DFT results

Crystal & System & Method & Remark & Result \\
\hline
HF-assisted peracetic acid oxidation of the Si–H bond in Si(SiH$_3$)F$_2$-H in water (Si cluster model) & 3 further explicit waters, etchant at 1 mol/L, its parts already together, multistep oxidation & LC-ωPBE-D3(BJ)/SMD//B3LYP-D4 & this method missed its lab check & Gibbs energy of activation at 25 °C taken as the largest increase from the reactants or any preceding minimum 91.1 kJ/mol; log10 of the Eyring rate constant per bond (s⁻¹) at 25 °C and 1 M preassociated etchant -3.2 \\
water-induced rupture of the Ge–Ge bond in the model germanium cluster Ge(OH)$_3$-GeH$_3$ with the aid of H$_3$PO$_4$ in aqueous medium & 3 further explicit waters, etchant at 1 mol/L, associative path & ωB97M-V/C-PCM//B3LYP-D4 & this method missed its lab check; ωB97M-V's barriers for Ge and SiGe are far above those from measured etch rates & Gibbs energy of activation at 25 °C taken as the largest increase from the reactants or any preceding minimum 170.0 kJ/mol; decadic logarithm of the Eyring–Polanyi rate per bond in s⁻¹ at 25 °C with etchant at 1 mol dm⁻³ -17.0 \\
H$_3$O⁺-driven hydrolytic Si–O bond breaking in aqueous solution for Si(C$_6$H$_5$)(OH)$_2$–OSiH$_3$, a cluster model of a low-k film or silane monolayer & 3 further explicit waters, etchant at 1 mol/L, associative path & ωB97M-V/SMD//B3LYP-D4 & this method missed its lab check; probably too high, as the hydronium must stay beside the bond & Gibbs energy of activation at 25 °C taken as the largest increase from the reactants or any preceding minimum 79.7 kJ/mol; decadic logarithm of the Eyring–Polanyi rate per bond in s⁻¹ at 25 °C with etchant at 1 mol dm⁻³ -1.2; log k$_2$ (Eyring, per bond, k$_2$ in M⁻¹ s⁻¹, 25 °C, infinite dilution) -1.2 \\
the aqueous oxidation of the Si-Si bond of SiF3-SiH2PH2 (a cluster model of phosphorus-doped silicon) by H2O2 & 3 further explicit waters, etchant at 1 mol/L, multistep oxidation & LC-ωPBE-D3(BJ)/SMD//B3LYP-D4 & this method missed its lab check & Gibbs energy of activation at 25 °C taken as the largest increase from the reactants or any preceding minimum 74.6 kJ/mol; decadic logarithm of the Eyring–Polanyi rate per bond in s⁻¹ at 25 °C with etchant at 1 mol dm⁻³ -0.3 \\
aqueous-phase hydrolysis of the Ge-O linkage by water in the Ge(OH)-OGeOH cluster representing GeO & 3 further explicit waters, in pure water, associative path & LC-ωPBE-D3(BJ)/SMD//B3LYP-D4 & this method missed its lab check & Gibbs energy of activation at 25 °C taken as the largest increase from the reactants or any preceding minimum 30.0 kJ/mol; log10 of the per-bond transition state theory rate in s⁻¹ at 25 °C in pure H2O 7.5 \\
Si–N bond-breaking reaction between H$_3$PO$_4$ and SiF$_3$-NHSi(NH$_2$)$_3$ (silicon nitride in the cluster approximation) under aqueous conditions & 3 further explicit waters, etchant at 1 mol/L, associative path & PBE0-D3(BJ)/SMD//B3LYP-D4 & this method missed its lab check; ωB97M-V's Si-N barriers are far below those from measured etch rates & Gibbs energy of activation at 25 °C taken as the largest increase from the reactants or any preceding minimum 33.6 kJ/mol; decadic logarithm of the Eyring–Polanyi rate per bond in s⁻¹ at 25 °C with etchant at 1 mol dm⁻³ 6.9 \\
aqueous cleavage of the Si-O bond of Si(CH=CH2)(CH3)2-OSiH3 (a cluster model of a silylated oxide or low-k film) by HF2⁻ & 3 further explicit waters, etchant at 1 mol/L, an alternative to the lowest path found, direct path with no adduct & ωB97M-V/SMD//B3LYP-D4 & this method missed its lab check & Gibbs energy of activation at 25 °C taken as the largest increase from the reactants or any preceding minimum 79.0 kJ/mol \\
the aqueous cleavage of the Si-N bond of Si(OH)3-NHSiH3 (a cluster model of silicon nitride) by H3PO4 & 2 further explicit waters, etchant at 1 mol/L, associative path & ωB97M-V/C-PCM//B3LYP-D4 & this method missed its lab check; ωB97M-V's Si-N barriers are far below those from measured etch rates & Gibbs energy of activation at 25 °C taken as the largest increase from the reactants or any preceding minimum 35.3 kJ/mol; decadic logarithm of the Eyring–Polanyi rate per bond in s⁻¹ at 25 °C with etchant at 1 mol dm⁻³ 6.6 \\
aqueous-phase hydrolysis of the Ge-Si linkage by water in the GeH$_2$(SiH$_3$)-SiH$_3$ cluster representing SiGe & 1 further explicit water, in pure water, direct path with no adduct & PBE0-D3(BJ)/SMD//B3LYP-D4 & this method missed its lab check; ωB97M-V's barriers for Ge and SiGe are far above those from measured etch rates & Gibbs energy of activation at 25 °C taken as the largest increase from the reactants or any preceding minimum 201.0 kJ/mol; log10 of the per-bond transition state theory rate in s⁻¹ at 25 °C in pure H2O -22.4 \\
acid hydrolysis of the Si–C bond in SiF$_3$-CH$_2$CH$_2$SiH$_3$ (a cluster model of SiC or SiCO) by H$_3$O⁺ in aqueous solution & 3 further explicit waters, etchant at 1 mol/L, associative path & ωB97M-V/SMD//B3LYP-D4 & this method missed its lab check; probably too high, as the hydronium must stay beside the bond & Gibbs energy of activation at 25 °C taken as the largest increase from the reactants or any preceding minimum 182.0 kJ/mol; decadic logarithm of the Eyring–Polanyi rate per bond in s⁻¹ at 25 °C with etchant at 1 mol dm⁻³ -19.1; log k$_2$ (Eyring, per bond, k$_2$ in M⁻¹ s⁻¹, 25 °C, infinite dilution) -19.1 \\
aqueous cleavage of the Si-O bond of Si(OH)3-OAs(OH)2 (a cluster model of arsenic-doped oxide) by two HF & 3 further explicit waters, etchant at 1 mol/L, its parts already together, associative path & ωB97M-V/C-PCM//B3LYP-D4 & this method missed its lab check & Gibbs energy of activation at 25 °C taken as the largest increase from the reactants or any preceding minimum 53.5 kJ/mol; log10 of the Eyring rate constant per bond (s⁻¹) at 25 °C and 1 M preassociated etchant 3.4 \\
the aqueous cleavage of the Si-N bond of Si(OH)3-N(CH3)SiH3 (a cluster model of SiCN) by water & 3 further explicit waters, in pure water, associative path & r2SCAN-D4/SMD//B3LYP-D4 & this method missed its lab check; ωB97M-V's Si-N barriers are far below those from measured etch rates & Gibbs energy of activation at 25 °C taken as the largest increase from the reactants or any preceding minimum 69.9 kJ/mol; log10 of the per-bond transition state theory rate in s⁻¹ at 25 °C in pure H2O 0.5 \\